transition state of the gas-phase ligand metathesis of Al(CH3)2Cl with SiH2I2 yielding Al(CH3)2I and SiH2ClI, singlet path by ωB97X-D3(BJ) => Si-Cl distance (forming bond) 2.31 Å, Si-Cl Mayer bond order (forming bond) 0.69